DFT results

Formula & Space group & Case & Theory & Remark & Result \\
\hline
BiSbTe3 & - & 2D form, ε_biax = +3% in plane & SevenNet-0 (machine-learned potential) & - & lowest zone-center optical phonon frequency (negative if imaginary) 34.95 1/cm \\
Ir2Sr3O7 & Ccce, #68 & under uniaxial strain of +2% in the [100] direction & DFT-PBEsol & - & ΔE vs. the undeformed cell 1.665 meV atom⁻¹; longitudinal stress in uniaxial tension (+) or compression (−) 2.134 GPa \\
SbTe & P6_3/mmc, #194 & - & DFT (LDA) & doubtful & electronic density of states near the Fermi level (within about 0.2 eV) 0.696 states/eV per atom \\
HfAlPbLaO6 & F-43m, #216 & - & MACE-MPA-0 (machine-learned potential) & - & average volume per atom 12.6 Å3/atom \\
NiFe2 & I4/mmm, #139 & -1.6% biaxial strain parallel to (001) & DFT-PBE & - & net magnetization 1.84 μB per atom \\
HfSSe & - & 2D form & DFT-PBEsol & - & cell length a 3.649 angstrom; mean nearest-neighbour (NN) spacing 2.568 angstrom; geometric thickness (center to center of the outermost atoms) 3.010 angstrom; minimum first-shell distance around Hf 2.523 angstrom; maximum first-shell bond length around hafnium 2.658 angstrom \\
Mo2WNbS8 & Cm, #8 & 6 GPa & DFT (LDA) & - & calculated electronic band gap 0.00 eV \\
Al2TeO6 & Cmmm, #65 & - & MACE-MPA-0+D3(BJ) (machine-learned potential) & - & average volume per atom 9.9 Å3/atom \\